Simulation summary

At the PET-MAD-S 1.6 (machine-learned potential) level, orthorhombic copper germanide shows a formation energy of 0.02 eV per atom.